DFT results

At the PBEsol level, Ni4Zn in R-3m shows a unit cell dimension a of 2.496 angstrom and a c-axis length of 30.09 angstrom.
At the r²SCAN level, ThNiSi (110) in I41md (d_slab = 7.1 Å) shows a theoretical energy gap of 0.00 eV.
At the rev-vdW-DF2 level, a 2D form of As5P in Aem2 (2L) shows an avg. NN distance r_NN of 2.446 angstrom, a thickness t measured between outermost atomic centres of 7.995 angstrom and an average interlayer spacing of 5.438 angstrom.
At the PET-OMAD-S (machine-learned potential) level, Pt substituting for Pd (10-fold site) in Ti3Co2Pd2As4 in Pm (1 in 6) shows a substitution energy of 0.08 eV.
At the r²SCAN level, Si on the S site (SiS) (site 1 of 3) in 6H-ZnS (1 of 24 replaced) shows a substitution energy of 4.83 eV.
According to MACE-MPA-0+D3(BJ) (machine-learned potential), Te on the Se site (TeSe) in Hf2SnS5Se in P3m1 (1 of 4 replaced) has a substitution energy of 0.81 eV.
According to MS1, In on the Si site (InSi) in Ba2Pt5Si in I4mm (1 of 4 replaced) (remark: doubtful: it includes the strain energy of another functional's geometry) has a substitution energy of 1.70 eV.
According to vdW-DF-cx, MoPt3Pd3 (0001) in P63/m (d_slab = 4.5 Å) has an electronic density of states near the Fermi level (within about 0.2 eV) of 1.240 states/eV per atom.
At the LDA level, Mo on the Ta site (MoTa) in TaWGe in P31m (1 of 9 replaced) shows an electronic density of states near the Fermi level (within about 0.4 eV) of 0.404 states/eV per atom.
According to PET-MAD-S 1.6 (machine-learned potential), Ag4Zn3 in I4/mmm has a lowest zone-centre optic mode frequency (negative when imaginary) of 59.97 cm⁻¹.
At the vdW-DF level, Ti4Ru (11-20) in R-3m (d_slab = 4.4 Å) shows an electronic density of states near the Fermi level (within about 0.2 eV) of 1.642 states/eV per atom.
At the AM05 level, Ge3SiC in C2/m shows an electronic density of states near the Fermi level (within about 0.4 eV) of 0.091 states/eV per atom.
At the PBEsol level, Mn on the Ta site (MnTa) (site 2 of 3) in Ta5Rh in P4/mmm (1 of 20 replaced) shows an electronic density of states near the Fermi level (within about 0.4 eV) of 0.876 states/eV per atom, a spin polarisation in the vicinity of the Fermi level of 5.28 %, a total magnetic moment per cell of 2.624 Bohr magnetons and a largest single-site spin moment (m_max) of 2.647 Bohr magnetons.
According to r²SCAN, the neutral Al self-interstitial (Al(i)) in InGa5Al2N8 in P3m1 (48 atoms per supercell, pure elements as reference) has a formation energy of 5.46 eV.
At the HSE06 level, RhPt2Ni2Al5 (110) in P4/mmm (d_slab = 4.2 Å) shows an electronic density of states near the Fermi level (within about 0.2 eV) of 0.405 states/eV per atom.
At the PBEsol level, Zr4Co3NiBi4 in P-43m shows an electronic density of states near the Fermi level (within about 0.4 eV) of 0.368 states/eV per atom, an isotropic shear modulus μ (Hill approximation) of 65.90 GPa, a polycrystalline Young's modulus (Hill) of 169.2 GPa, a maximum zone-centre vibrational frequency of the computational cell of 222.9 cm⁻¹, an alloy formation enthalpy from the F-43m parent compounds ZrNiBi and ZrCoBi of 0.703 meV atom⁻¹ and a Poisson's ratio (Hill) of 0.284.
According to r²SCAN, Cd4HgS4Se in Cm has a volume per atom of 26.2 Å³/atom.
At the PBEsol level, a neutral Ir-on-Cu antisite in Ir3Cu in P4/mmm (32-atom cell, Cu-rich) shows a formation energy of 0.23 eV.
According to r²SCAN, a neutral missing Ba atom (VBa) in BaPd3Ga2 in P6/mmm (36 atoms per supercell, pure elements as reference) has a formation energy of 2.14 eV.
According to HSE12s, Bi on the Si site (BiSi) in gamma-Nb5Si3 (1 of 12 replaced) (remark: doubtful: the average over energy may be far from the value at the Fermi level itself, and can even change the other way) has an electronic density of states near the Fermi level (within about 0.4 eV) of 0.454 states/eV per atom.
According to HSE06, the (010) surface of TaAu5 in Amm2 (7.0 Å film) has a workfunction of 4.77 eV.
At the r²SCAN level, LaYO2Te in I4mm shows a unit cell dimension a of 4.024 angstrom, a c-axis length of 12.85 angstrom, a volumetric mass density of 6.185 g/cm³, an avg. NN distance r_NN of 2.531 angstrom and a separation of the closest pair of atoms of 2.259 angstrom.
At the HSE06 level, Ba8As4SeS in F-43m shows a volume per atom of 44.8 Å³/atom.
According to MACE-MPA-0+D3(BJ) (machine-learned potential), AlNbO4 (001) in P2/c (d_slab = 9.7 Å) has a specific surface energy of 1.44 J/m2.
At the HSE06 level, La6Pd9Au3Si2Sb10 in P2 (distant pair) (remark: doubtful: it includes the strain energy of another functional's geometry) shows an energy of the pair relative to the two isolated defects of -0.087 eV.
At the HSE06 level, Ta on the Nb site (TaNb) (12-fold site) in Nb5Te4 in I4/m (1 of 15 replaced) shows an electronic density of states near the Fermi level (within about 0.4 eV) of 0.476 states/eV per atom.
According to HSE06, a neutral Ga vacancy (9-fold site) in SrPtGa6 in P4/mmm (32-atom cell, from the pure elements) (remark: doubtful: it includes the strain energy of another functional's geometry) has a formation energy of 1.46 eV.
According to PBEsol, Hf5TaC6 in C2/m (remark: without LO-TO splitting) has a maximum zone-center phonon frequency (no LO-TO splitting) of 709 cm⁻¹.
According to PBEsol, Ru2Cu3Pt5Al4 in Amm2 has a polycrystalline P-wave velocity of 4.566 km/s, a polycrystalline shear wave velocity of 2.033 km/s and an elastic Debye temperature θ_D of 283.8 K.
At the HSE12s level, the (11-20) surface of InSnBi in P3m1 (8.5 Å film) (remark: doubtful: it includes the strain energy of another functional's geometry) shows a specific surface energy of 0.29 J/m2.
At the r²SCAN level, Pd2Au2Al in I4/mmm shows a unit cell dimension a of 2.945 angstrom and a c-axis length of 18.00 angstrom.
At the r2SCAN+SOC level, Sr2Ir4AlGe3 in P-4m2 shows an electronic density of states near the Fermi level (within about 0.4 eV) of 0.420 states/eV per atom.